Simulation summary

Within an optimally tuned hybrid with spin-orbit coupling, Ca1 Cs2 F4 (#139) is found to have a calculated VBM–CBM gap of 10.93 eV.
Within r2SCAN, GdIrGe (Pnma) is found to have a calculated VBM–CBM gap of 0.00 eV.